{"formula": "CaCo2O2(PO4)2", "sg": "Fddd", "xc": "HSE06", "theoretical energy band gap [eV]": 1.1}
{"formula": "Sr2YAgSe4", "sg": "P2/m", "xc": "r2SCAN+rVV10", "electron DOS mass mde [mₑ]": 0.83, "electron effective density of states (Nc) at 300 K [cm^-3]": 1.9e+19, "CB1–CB2 separation [eV]": 1.20, "effective mass of a hole (m*h) [mₑ]": 0.60, "density of states effective mass of holes [mₑ]": 0.89, "valence band effective density of states Nv at 300 K [cm^-3]": 2.1e+19}
{"formula": "Li2PuGeSe4", "sg": "P2/m", "xc": "r²SCAN", "maximum integrated spin magnetization within an atomic sphere [μ_B]": 4.33}
{"formula": "Sr4AgGa3", "sg": "Pmm2", "xc": "r²SCAN", "average partial charge on strontium by Bader partitioning [e]": 1.28, "average partial charge on silver by Bader partitioning [e]": -1.31, "average partial charge on gallium by Bader partitioning [e]": -1.27}
{"formula": "ZrSn3F10", "sg": "Cmcm", "xc": "r²SCAN", "r2SCAN gap without SOC [eV]": 4.32}
{"formula": "PdIr5S8", "sg": "F-43m", "xc": "r²SCAN", "free-carrier plasma frequency [eV]": 2.66, "root-mean-square Fermi velocity [×10⁵ m/s]": 3.26, "product of electrical resistivity ρ and carrier mean free path λ [×10⁻¹⁶ Ω m²]": 24.3}
{"formula": "Mg2Au6Sn", "sg": "C2/m", "xc": "r²SCAN", "remark": "elastically unstable", "44 component of the elastic stiffness tensor in Voigt notation [GPa]": -2.7, "55 component of the elastic stiffness tensor in Voigt notation [GPa]": 35.2, "66 component of the elastic stiffness tensor in Voigt notation [GPa]": -17.0, "15 component of the elastic stiffness tensor in Voigt notation [GPa]": -5.7, "25 component of the elastic stiffness tensor in Voigt notation [GPa]": -13.7, "35 component of the elastic stiffness tensor in Voigt notation [GPa]": -6.6}
{"formula": "KLiFe2I8", "sg": "C2/m", "xc": "r2SCAN+U+rVV10", "shortest Fe–I bond length [angstrom]": 2.54, "shortest Li–I bond length [angstrom]": 2.91, "shortest K–I bond length [angstrom]": 3.52}